* Ti5Pd4Pt in P4/mmm: DFT-r2SCAN formation energy from the elements -0.64 eV per atom
* LaCuAl2Si in I4mm: DFT-r2SCAN (remark: metallic, and in good metals electrons carry most of the heat) K/G 1.52, v_l 5.91 km/s, transverse wave speed c_T 3.50 km/s, Debye-averaged speed of sound 3.87 km/s, Debye characteristic temperature 435 K, amorphous limit of the lattice thermal conductivity 1.0 W/mK
* Na8P8O24·6H2O in P-1: DFT-r2SCAN hole effective mass along a direction 26° from [10−1] 8.5 m_e, hole effective mass along a direction 5° from [111] 18 m_e
* LiYMo3O8 in P3m1: r2SCAN+U electron DOS effective mass 6.0 m_e, effective density of states at the conduction band edge at 300 K 3.7e+20 cm⁻³, spacing of the two lowest conduction bands in the spin channel of the CBM 0.19 eV, hole effective mass 5.8 m_e, m_dh* 6.5 m_e, valence band effective density of states N_v at 300 K 4.2e+20 cm⁻³
* BaZn2F6 in C2/m: DFT-r2SCAN electron DOS effective mass 0.56 m_e, effective density of states at the conduction band edge at 300 K 1e+19 cm⁻³, splitting between the lowest and second-lowest conduction bands 2.60 eV, hole effective mass 12 m_e, m_dh* 17 m_e, valence band effective density of states N_v at 300 K 1.7e+21 cm⁻³
* Pd8Ga2Si in C2/m: DFT-r2SCAN silicon 3p occupation number per atom 2.6, E_F-referenced center of mass of the occupied Si 3p partial DOS -4.38 eV
* Sn5GeTe7 in C2/m: r2SCAN+rVV10 Bader partial charge averaged over Sn sites 0.69 e, Bader partial charge averaged over Ge sites 0.44 e, Bader partial charge averaged over Te sites -0.56 e
* HgCdSe2 in P-4m2: r2SCAN+rVV10 Bader partial charge averaged over Hg sites 0.44 e, Bader partial charge averaged over Cd sites 0.81 e, Bader partial charge averaged over Se sites -0.62 e
* Ag4AlF7 in C2/m: DFT-HSE06 calculated bandgap 2.52 eV
* KRhO2 in R-3m: DFT-HSE06 calculated bandgap 3.27 eV
* Cs2SiSeS2 in C2/m: r2SCAN+rVV10 shifted to the HSE06 gap n(0) 1.95, clamped-ion dielectric permittivity ε(∞) 3.78, index of refraction at 589 nm 2.00, static electronic birefringence 0.119, birefringence Δn at 589 nm 0.144, constringence 22
* RbK2As in Fm-3m: DFT-HSE06 calculated minimum direct band gap 1.48 eV, calculated band gap including spin-orbit coupling 1.41 eV